Q: What does BLYP give for a (11-20)-oriented surface of BaNiCu2 [R-3m, no. 166] (4.2 Å film)?
A: The work function is 2.45 eV.

Task: estimate the HSE06 result for a (10-11) film of CoNi2Al2 (about 9 Å thick (on the ordered crystal's own axes)) (remark: doubtful).
Answer: work function 4.12 eV

Task: estimate the PBEsol result for the (101) surface of Sc3Cu2Al [P4/mmm] (6.1 Å film).
Answer: work function 3.70 eV

Q: What does PBEsol give for a (0001)-oriented surface of Fe7Ni2 [P-3m1, no. 164] (14.6 Å film)?
A: The work function is 4.08 eV.

Q: What does PBEsol give for a (010) surface slab of CrPt5 (about 12 Å thick, with Au for the outermost Pt)?
A: The work function is 5.03 eV.

Task: estimate the HSE06+D3(BJ) result for a two-dimensional structure of MoReSe4 [Pmmn, no. 59] (2 layers).
Answer: work function 4.30 eV

Task: estimate the HSE06 result for the (10-10) surface of SrPtIn [P-62m] (19.7 Å film).
Answer: work function 2.50 eV

Q: What does r²SCAN give for the (010) surface of Sc3Ir2Co [Cmmm] (13.4 Å film)?
A: The work function is 4.16 eV.

Task: estimate the r2SCAN+SOC result for the (101) surface of Ti5AlPb2 [I4/mcm] (6.9 Å film).
Answer: work function 3.75 eV

Q: What does rVV10 give for a (10-10)-oriented surface of NiAs-type aluminum phosphide [P6_3/mmc, no. 194] (18.6 Å film)?
A: The work function is 5.85 eV.

Q: What does WC give for a (110)-oriented surface of RuFeRhGa [F-43m, no. 216] (4.2 Å film)?
A: The work function is 4.70 eV.

Task: estimate the TM result for a (001)-oriented surface of YbPtGe [Pnma, no. 62] (11.2 Å film).
Answer: work function 2.97 eV